r²SCAN predicts that ZrTa2Al4 (I4/mmm, tetragonal) has a DOS within ~0.4 eV of EF of 0.380 states/eV per atom.